| Formula | System | Functional | Remark | Result |
|---|---|---|---|---|
| otherwise H-covered InN(0001) | reaction GaH(g) + NH2* → NH(GaH2)* (insertion in a surface bond) at a surface In atom, H on three top atoms in four, a neighbouring In bears H, 1.30 nm² cell | transition-state theory on rev-vdW-DF2//r2SCAN+rVV10 | not checked against measurements; a lower path may exist; the surface rearranged as it relaxed | log10 of the rate coefficient in s⁻¹ for crossing the barrier out of the adsorbed state at 400 °C -4.3; log10 of the rate coefficient in s⁻¹ for crossing the barrier out of the adsorbed state at 550 °C -1.1; log10 of the rate coefficient in s⁻¹ for crossing the barrier out of the adsorbed state at 700 °C 1.2 |
| clean Ge(001)-2×1 | reaction Si (second layer) + Ge (top layer) → Si (top layer) + Ge (second layer) (direct exchange between the top two layers; the two bonded atoms swap places directly, with no adatom or vacancy to help), 2.56 nm² cell | transition-state theory on rev-vdW-DF2//r2SCAN+rVV10 | not checked against measurements | log10 of the rate constant in s⁻¹ at 300 °C 1.4; log10 of the rate constant in s⁻¹ at 400 °C 3.2; log10 of the rate constant in s⁻¹ at 500 °C 4.6 |
| clean Si(111)-2×2 with adatoms | reaction Ga(CH3)3(g) → Ga(CH3)2* + CH3* (dissociative adsorption; Ga(CH3)2 goes to the Si rest atom and CH3 to the Si adatom) at an adatom and the nearest rest atom (bare Si and bare Si), calculated in a cell of 1.54 square nanometers | transition-state theory on HSE06-D3(BJ)//r2SCAN+rVV10 | r2SCAN+rVV10 missed its lab check on barriers | common logarithm of the rate coefficient in s⁻¹ for reaction from the adsorbed state at T = 400 °C 11.6; common logarithm of the rate coefficient in s⁻¹ for reaction from the adsorbed state at T = 600 °C 11.9; common logarithm of the rate coefficient in s⁻¹ for reaction from the adsorbed state at T = 800 °C 12.1; common logarithm of the rate coefficient in s⁻¹ for reaction from the adsorbed state at T = 1000 °C 12.2 |
| amorphous SiO2 with 4.1 OH per nm² | reaction O-SiPh(OMe)2* + H2O → O-SiPh(OH)(OMe)* + MeOH (co-reactant's ligand exchange; following O-H* + SiPh(OMe)3 → O-SiPh(OMe)2* + MeOH; the grafted Si is bonded to one O of the surface), 1.45 nm² cell | transition-state theory on rev-vdW-DF2//r2SCAN+rVV10 | r2SCAN+rVV10 missed its lab check on barriers; a higher saddle may lie on the way; one patch of a glass that a learned potential made | log10 of the rate coefficient in s⁻¹ for crossing the barrier out of the adsorbed state at 300 °C 2.2; log10 of the rate coefficient in s⁻¹ for crossing the barrier out of the adsorbed state at 400 °C 3.5 |
| a-Al2O3 (7.2 F/nm²) | etch step *AlF + HF(g) → *AlF-F + H (on 1 O) (HF splitting its H-F bond), at a site with one Al that starts bonded to F at 1.78, O at 1.80, O at 1.88, O at 1.88 and O at 1.88 Å, 1.11 nm² cell | transition-state theory on r2SCAN+rVV10 | not checked against measurements; a lower path may exist; a surface atom is also pulled from its site; one patch of a glass that a learned potential made; one site of one small amorphous model; the surface is metastable, as it has a lower form | common logarithm of the rate coefficient in s⁻¹ for crossing the barrier from the adsorbed state at 25 °C 6.9; common logarithm of the rate coefficient in s⁻¹ for crossing the barrier from the adsorbed state at 250 °C 9.6; common logarithm of the rate coefficient in s⁻¹ for crossing the barrier from the adsorbed state at 600 °C 11.0 |
| β-Si3N4(0001) with 6.0 NH2 and 6.0 NH per nm² | reaction N-H* + BCl3 → N-BCl2* + HCl (first ligand exchange), 1.50 nm² cell | transition-state theory on ωB97M-V//r2SCAN+rVV10 with a CCSD(T) cluster correction | r2SCAN+rVV10 missed its lab check on barriers; the saddle may be that of another motion | log10 of the rate coefficient in s⁻¹ for crossing the barrier out of the adsorbed state at 100 °C -1.6; log10 of the rate coefficient in s⁻¹ for crossing the barrier out of the adsorbed state at 200 °C 1.5; log10 of the rate coefficient in s⁻¹ for crossing the barrier out of the adsorbed state at 300 °C 3.5; log10 of the rate coefficient in s⁻¹ for crossing the barrier out of the adsorbed state at 400 °C 4.9 |
| H-covered Ge(001)-2×1, strained by +1.5% in its plane | reaction H* + H* → H2(g) (recombinative desorption; both atoms leave one Ge atom) with both atoms from the first of two neighbouring top atoms that aren't dimerised (GeH-H and GeH-H), cell cross-section 2.64 nm² parallel to the surface | transition-state theory on r2SCAN+rVV10 | this method missed its lab check on barriers | log10 of the rate constant in s⁻¹ at 300 °C -0.3; log10 of the rate constant in s⁻¹ at 400 °C 1.7; log10 of the rate constant in s⁻¹ at 500 °C 3.3 |
| hydrogen-covered (000-1) face of 4H-SiC with bilayer-high surface steps | reaction H* + H* → H2(g) (recombinative desorption) at two neighbouring atoms of a step's edge (Si-H and Si-H), cell cross-section 2.62 nm² parallel to the surface | transition-state theory on ωB97M-V//r2SCAN+rVV10 | r2SCAN+rVV10 missed its lab check on barriers; a spin crossing wasn't calculated | log10 of the rate constant in s⁻¹ at 1100 °C 1.3; log10 of the rate constant in s⁻¹ at 1350 °C 3.4; log10 of the rate constant in s⁻¹ at 1600 °C 4.9 |